{"compound": "amorphous Si3N4 with 4.3 NH2 and 4.3 NH per 100 Å² of surface", "system": "reaction NH2* + imidazole → N2C3H3* + NH3, A = 1.16 nm², P = 10 Pa", "method": "transition-state theory on ωB97M-V//r2SCAN+rVV10", "remark": "r2SCAN+rVV10 missed its lab check on sticking probabilities; its edge-sharing tetrahedra may be unusually reactive; one patch of a glass that a learned potential made; other bonds change too; the slab has a lower form; with estimated vibrations", "common logarithm of the net per-site reaction rate in s⁻¹ at 150 °C, competition from other reactions ignored": -10.0, "common logarithm of the net per-site reaction rate in s⁻¹ at 250 °C, competition from other reactions ignored": -8.2, "common logarithm of the net per-site reaction rate in s⁻¹ at 350 °C, competition from other reactions ignored": -7.0, "common logarithm of the net per-site reaction rate in s⁻¹ at 450 °C, competition from other reactions ignored": -6.1}
{"compound": "amorphous mixed oxide of indium, gallium and zinc in the atomic proportions 5:1:3", "system": "O atom (bonded to 3 In and 1 Zn; 3.44 Å from the defect) at an O vacancy (charge +2; the missing O was bonded to 1 Ga and 2 Zn; nearest metals Zn at 2.4 Å, Zn at 2.5 Å, Ga at 2.7 Å, In at 2.9 Å and Ga at 3.4 Å)", "method": "DFT (r2SCAN)", "remark": "not checked against measurements; a learned potential made the glass; without the cell's charged background, about 0.2 eV higher per unit of positive charge; with the core hole its sign may differ", "initial-state chemical shift of the O 1s binding energy from its mean in the defect-free film [eV]": 0.12, "defect-induced initial-state shift in the O 1s binding energy of the same atom [eV]": 0.33}